Simulation summary

Within r2SCAN+rVV10, the removal of one surface atom as InF3(g) on initially bare bixbyite In2O3(111), after adsorbing 10.1 HF per nm² (1.78 nm² cell) (remark: not checked against measurements; a rebuilt layer, which a real surface needn't reach; an upper bound) is found to have a lowest removal energy found among the sites, with any ligands supplied by the surface of 4.48 eV.
the reaction SiClOCH(CH2N(CH3)2)(CH3)* → SiOCH(CH2N(CH3)2)(CH3)* + Cl* on Ni/Si-terminated NiSi(010) (axes b < a < c) was studied in rev-vdW-DF2 (remark: this method missed its lab check; the surface itself rearranges), where its reaction barrier measured from the adsorbed reactant equals 0.36 eV.
the transition state of the gas-phase oxidative addition MoHCp(CO)2 + NH3 → MoH2(NH2)Cp(CO)2 (along the singlet reaction coordinate) was studied in ωB97X-D3(BJ), where its absolute frequency of the imaginary mode equals 1086 cm⁻¹ and its Hirshfeld partial charge summed over the first reactant's atoms equals 0.14 e.
Within HSE06 (relaxed in HSE06), O-vacancy defect in an a-Ga-Zn-O film composition of Ga:Zn = 1:5 (atomic) (mean over samples) (remark: a learned potential made the glass; not checked against measurements) is found to have a migration energy for long-range transport measured from the global-minimum site, charge state +2 of 1.52 eV.
Within HSE06, polar orthorhombic (Pca21) Hf0.5Zr0.5O2 with Si on 6.25% of the cation sites and uncompensated vacancies on 3.12% of the O sites (stress-free, one quasi-random Hf15Zr15Si2O62 cell) (remark: not checked against measurements; the polar phase is strongly distorted; uncertain, as one strain is very soft) is found to have a bulk modulus (Voigt–Reuss–Hill average) of 145 GPa and a shear modulus (Voigt–Reuss–Hill average) of 57 GPa.
the reaction MoO2(acac)2* + O* → MoO2(CH3C(O)CHC(CH2)O)(acac)* + OH* on Mo(111) (acac: acetylacetonate) was studied in rev-vdW-DF2, where its dTS(C-H), breaking bond equals 1.42 Å, its length of the forming H-O bond in the transition state equals 1.27 Å, its magnitude of the TS imaginary frequency with the slab atoms held fixed equals 1474 cm⁻¹, its Bader charge on the adsorbate in the transition state (net) equals -4.08 e and its zero-point energy correction to the forward activation energy equals -0.13 eV.
Within rev-vdW-DF2//r2SCAN+rVV10, the removal of one surface atom as GaCl3(g) on hydroxylated β-Ga2O3(010) surface (5.8 terminal OH nm⁻², 5.8 bridging OH nm⁻²) after substitution of Cl for 5.8 OH nm⁻² (1.37 nm² surface cell) (remark: not checked against measurements; an upper bound) is found to have a lowest removal energy found among the sites, with any ligands supplied by the surface of 3.06 eV.
Within scalar-relativistic PBE0, an isolated pair of neutral Ge and Tl atoms (lowest electronic state found, relative to the separate atoms) (remark: not checked against measurements; lacks spin-orbit coupling, which matters here) is found to have a pair interaction energy at an interatomic distance of 1.8 Å of 5.061 eV, a pair interaction energy at an interatomic distance of 2 Å of 1.175 eV, a pair interaction energy at an interatomic distance of 2.2 Å of -0.905 eV and a pair interaction energy at an interatomic distance of 2.4 Å of -1.803 eV.
aqueous C9H8NO⁺ (singlet, protonated at phenolic O and ring N; ligand, in any protonation state: 8-hydroxyquinolinate) was studied in B3LYP-D4/C-PCM with no outer waters, where its O–H bond length for the most positively charged H equals 0.972 Å and its vibrational ZPE equals 403.4 kJ mol⁻¹.
Within PBEsol ΔSCF on r2SCAN+rVV10 geometries, a surface Ta atom (bonded to 5 N, and to N of the adsorbate; 0.6 Å below the adsorbate-free surface's top heavy atom) beside intact adsorbed SiMe3(NHSiMe3) on distorted form of the adsorbate-free c-TaN(100) surface (θ = 0.65 nm⁻²) (remark: its lab check passed, but had no case like this; the thin slab distorts; the surface is metastable, as it has a lower form; the slab is probably too thin, so it may be 0.4 eV off; at best metastable, as a reacted form is lower) is found to have a tantalum 4f7/2 core-electron binding energy shift (ΔCEBE) from the same level in the substrate of -0.01 eV.
gaseous AlH3(CO) (name: carbonyltrihydridoaluminium) was studied in ωB97M-V//ωB97X-D3(BJ) (remark: not checked against measurements), where its vertical ionization energy equals 10.83 eV, its first adiabatic ionization energy (cation fragmented but still loosely held together) equals 8.98 eV, its EA_adiab equals 0.66 eV and its VDE (anion) equals 1.66 eV.
The initial uptake of bis(ethylcyclopentadienyl)ruthenium after the inhibitor 1,3-dimethylimidazol-2-ylidene (100 Pa; a full layer wherever it stays) on pristine Ru(0001) compared with an amorphous Si3N4 surface carrying 4.3 NH2 and 4.3 NH groups per nm² (precursor partial pressure 10 Pa) was studied in transition-state theory on r2SCAN+rVV10 (no better than guessing on published processes) (remark: this method missed its lab check on sticking probabilities; first steps on ideal surfaces, not a film's selectivity; one patch of a glass that a learned potential made; the slab has a lower form; this approach missed its lab check on selectivity; uptake on Ru(0001) is rough; uptake on Si3N4 is rough), where its log10(R_Ru(0001)/R_Si3N4) for uptake at 150 °C equals -4.5, its log10(R_Ru(0001)/R_Si3N4) for uptake at 250 °C equals -3.7 and its log10(R_Ru(0001)/R_Si3N4) for uptake at 350 °C equals -3.1.
A free-standing 1.07 nm thick (001) film of TiSi2 in Fddd (with a the shortest axis and c the longest, 5 atomic layers, with 5.1 N atoms/nm² adsorbed in an ordered layer on the top face) was studied in r2SCAN, where its vertical distance of nitrogen above the slab's uppermost atom equals 0.81 Å and its minimum distance between adsorbed N and its nearest Si neighbor equals 1.74 Å.
Within rev-vdW-DF2, CH3 adsorbed on Ru(0001) precovered with 1 ML H in fcc hollows (not dissociated, surface concentration 0.99E14 cm-2) (remark: not checked against measurements; at best metastable, as a reacted form is lower in r2SCAN+rVV10) is found to have an E_slab+ads − E_slab − E_ads,free of -1.22 eV.
polar orthorhombic (Pca21) ZrO2 with Sc on 6.25% of the cation sites and compensating vacancies on 1.56% of the O sites ((001) film at -2% biaxial strain, one quasi-random Zr30Sc2O63 cell, single domain, axis 1 the long one and 3 along the polarization as counted from fluorite) was studied in PBEsol (remark: not checked against measurements), where its elastic constant C11 equals 411 GPa, its elastic constant C22 equals 376 GPa, its elastic constant C33 equals 398 GPa, its elastic constant C23 equals 146 GPa, its elastic constant C13 equals 135 GPa and its elastic constant C12 equals 192 GPa.
Within r2SCAN-D4//ωB97X-D3(BJ), the gas-phase dissociative ionization e⁻ + SiMe2(OEt) → SiMe2 + OEt⁺ (rearranged) + 2 e⁻ (remark: not checked against measurements) is found to have a reaction threshold energy from thermochemistry at 0 K of 10.27 eV.
Within r2SCAN+rVV10, Sc-doped monoclinic Hf0.5Zr0.5O2 (P21/c) with Sc on 6.25% of cation sites and charge-compensating vacancies on 1.56% of O sites (epitaxial constraint: polar phase (111), biaxial strain -2%, orientation of lowest energy for this phase, 1 SQS, Hf15Zr15Sc2O63) (remark: not checked against measurements; the monoclinic phase is strongly distorted) is found to have a theoretical bandgap energy (counting any defect levels) of 4.20 eV.
Within B3LYP-D4/C-PCM, the second transition state in the aqueous cleavage of the Ge-Ge bond of Ge(GeH3)2(OH)-GeH3 (a cluster model of germanium) by HF2⁻ (3 further explicit waters, etchant at 1 mol/L, direct path with no adduct; at this point: 3 H transfers) is found to have a d(Ge–Ge) for the bond to the leaving group of 4.142 Å and an imaginary-mode frequency νi (magnitude) of 1386 cm⁻¹.
the reaction RhCp(CO)2* → Rh(CO)2* + (Cp)* on Rh(111) precovered with 5.1 H per nm² (surface cell area 1.57 nm²) was studied in rev-vdW-DF2 (remark: this method missed its lab check on clean surfaces' barriers; only an estimate, as no saddle converged; DFT didn't follow the whole path; the clean surface's value is doubtful; it binds differently on the clean surface), where its ΔEa,app (covered − clean), with gas-phase reference states equals 0.13 eV.
the unimolecular decomposition of POF(g) to PF(g) and O(g) was studied in ωB97M-V//ωB97X-D3(BJ) (remark: not checked against measurements), where its bond dissociation energy at 0 K equals 7.15 eV.
a Si dangling bond (backed by three N) near the interface of Si3N4 on the polar faces of GaN (1.0 Å into the amorphous Si3N4 from interface 2, the N face, (000-1), of GaN against Si3N4, total charge 0, reaction: Si• + H2 → Si-H + H) was studied in HSE06 (remark: one path at one site in one model; not checked against measurements), where its initial-state energy on the reaction path, measured from the bare neutral dangling bond and isolated H2 equals 0.19 eV, its TS energy referenced to the separated reactants, neutral dangling bond and gas-phase H2 equals 0.76 eV and its ΔE of reaction, isolated reactants to isolated products equals 0.58 eV.
neutral loss of PH3 on electron ionization of gaseous BH3(PH3) (products: BH3⁺ + PH3 + 2 e⁻) was studied in r2SCAN-D4//ωB97X-D3(BJ) (remark: not checked against measurements), where its reaction threshold energy from thermochemistry at 0 K equals 12.83 eV.
Within ωB97M-V//ωB97X-D3(BJ), the gas-phase dissociation La(SMe)3⁺ → La(SMe)2⁺ + SMe (remark: not checked against measurements) is found to have a reaction energy for dissociation at 0 K of 1.34 eV.
Within HSE06, a C_{Si}-C_{N} pair in beta-silicon nitride (charge 0, spin 1/2, on the N site with 3 Si at a mean 1.73 Å, about Cs symmetry, nucleus: N with 1 C at 1.53 Å and 2 Si at 1.77 Å, 2.51 Å from the atom with the most spin, mean of 2 alike) is found to have a ¹⁴N principal hyperfine coupling constant (smallest in magnitude) of 8.66 MHz, a principal component of A(¹⁴N) with the second-largest magnitude of 8.74 MHz, a ¹⁴N HFC tensor principal value of greatest magnitude of 13.7 MHz and a part of the ¹⁴N hyperfine constant a_iso due to core-electron spin polarization of -1.29 MHz.
Within r2SCAN, a H_{i}-V_{N} pair in w-aluminum nitride (charge state -2) (remark: such values missed their lab check, which had only other elements) is found to have an initial-state Al 2p core-level binding-energy shift relative to the perfect crystal, averaged over 2 atoms 1.4 Å from the defect center of -0.93 eV, an initial-state Al 2p BE shift vs. pristine bulk (one atom at 2.5 Å from the defect center, lower-valued of 2 distinct environments there) of -1.32 eV, an initial-state chemical shift of the aluminum 2p binding energy, referenced to the perfect lattice, for the atom with the higher value of 2 distinct kinds lying 2.5 Å from the centre of the defect of -1.19 eV, an Al 2p XPS binding energy shift from the pristine host (initial-state approximation, one atom 2.6 Å away from the defect center) of -0.97 eV, an Al 2p XPS binding energy shift from the pristine host (initial-state approximation, one atom 2.7 Å away from the defect center) of -0.90 eV and an initial-state Al 2p BE shift vs. pristine bulk (one atom at 3.5 Å from the defect center, lower-valued of 2 distinct environments there) of -0.94 eV.
The reaction [I]* + HfCp(NMe2)3 → NMe2* + [I]Hf(C5H5)(NMe2)2 (HfCp(NMe2)3 = (cyclopentadienyl)tris(dimethylamido)hafnium) at a full inhibitor layer of iodoethane (bound by EtI → C2H5* + I*; 1.7 per nm²), less one molecule per cell, on amorphous HfO2 film surface with an areal OH density of 6.7/nm² (1.19 nm² supercell) was studied in ωB97M-V//r2SCAN+rVV10 (remark: not checked against measurements; one patch of a glass that a learned potential made; other bonds change too), where its overall energy change of reaction from isolated reactants to isolated products equals -0.60 eV.
e + MoCl2 → Cl + MoCl+ + 2e (dissociative ionization, gas phase) was studied in CCSD(T)//ωB97X-D3(BJ) (remark: not checked against measurements), where its reaction threshold energy from thermochemistry at 0 K equals 12.06 eV.
Within transition-state theory on rev-vdW-DF2//r2SCAN+rVV10 (no better than guessing on published processes), the initial uptake of tricarbonyl(2,3-dimethylbutadiene)ruthenium after the inhibitor acetic acid (100 Pa; a full layer wherever it stays) on bare Ru(0001) versus amorphous SiO2 with 4.1 OH per nm² (precursor at 10 Pa) (remark: this method missed its lab check on sticking probabilities; first steps on ideal surfaces, not a film's selectivity; one patch of a glass that a learned potential made; the slab has a lower form; this approach missed its lab check on selectivity; uptake on Ru(0001) is rough; uptake on SiO2 may be too high) is found to have a log10(R_Ru(0001)/R_SiO2) for uptake at 150 °C of -14.5.
Within PBEsol on HSE06 geometries, interstitial H in rutile TiO2 in P42/mnm (charge 0, spin 1/2, about C1 symmetry, nucleus: O with 3 Ti at 1.88 to 2.02 Å, 2.02 Å from the atom with the most spin) is found to have an a_iso(¹⁷O) of 4.78 MHz, an anisotropic ¹⁷O hyperfine coupling constant b (A∥ = a + 2b) of -2.09 MHz and a net spin within the atom's Voronoi cell of 0.012 electrons.
The reaction [C6H7N]* + Ru(tmm)(CO)3 → [C6H7N]Ru(tmm)(CO)2* + CO (Ru(tmm)(CO)3 = tricarbonyl(trimethylenemethane)ruthenium) at a full inhibitor layer of aniline (bound by aniline → aniline*; 1.8 per nm²) on Pt(111) (clean surface) (1.67 nm² periodic slab, gas held at 10 Pa) was studied in transition-state theory on r2SCAN+rVV10 (remark: not checked against measurements; a spectator ligand has slipped on or left its metal; an unconfirmed saddle; the product can fall back, so it assumes a further step that takes 1 s; the separated products may be too high; with estimated vibrations), where its log₁₀ of the net reaction rate per surface site (s⁻¹) at 150 °C, side reactions ignored equals 3.3, its log₁₀ of the net reaction rate per surface site (s⁻¹) at 250 °C, side reactions ignored equals 2.3 and its log₁₀ of the net reaction rate per surface site (s⁻¹) at 350 °C, side reactions ignored equals 0.1.
Within rev-vdW-DF2 on r2SCAN+rVV10 geometries, one CO molecule in Si22C22O33H66 supercell representing low-k OSG (SiCOH) with one terminal methyl per Si (lowest-energy site in one cell, centered 1 Å from the nearest atom of the pristine glass, shortest contact O–H 2.65 Å) (remark: not checked against measurements; the glass is a bond-switching model) is found to have a gas insertion energy E_ins (w.r.t. the free gas, negative for binding) of -0.18 eV.
Within binary-encounter-Bethe (BEB) theory on Hartree-Fock orbitals with an ωB97M-V threshold, gaseous Ti(OtBu) (name: (tert-butoxo)titanium) (remark: not checked against measurements; Hartree-Fock's electronic state may differ from DFT's; a ground state's spin is unsure) is found to have an electron-impact TICS at 50 eV of 15.6 Å², an electron-impact TICS at 70 eV of 16.3 Å², an electron-impact TICS at 100 eV of 15.9 Å², an electron-impact TICS at 200 eV of 12.6 Å², an electron-impact TICS at 500 eV of 7.48 Å² and an electron-impact TICS at 1000 eV of 4.56 Å².